First-principles data

Crystal & Space group & Method & Result \\
\hline
NiAs-type IrSn & P6$_{3}$/mmc, hexagonal & DFT-r2SCAN & d$_{NN}$(Ir–Sn) 2.70 Å \\
C$_{14}$H$_{14}$CdN$_{2}$O$_{5}$S$_{2}$ & C2/c, monoclinic & r2SCAN+rVV10 & d$_{NN}$(N–Cd) 2.31 Å \\